Compound & Symmetry & System & Theory & Result \\
\hline
Ti₂NiZn₅(100) slab & I4/mmm & 3.8 Å film & DFT (r2SCAN) & electronic DOS in a window of about ±0.2 eV centered on the Fermi energy 0.581 states/eV per atom; maximum local spin moment 1.156 μB \\
CuGe & P63/mmc & (10-10) surface, 13.1 Å film & DFT (LDA) & electronic DOS in a window of about ±0.2 eV centered on the Fermi energy 0.435 states/eV per atom \\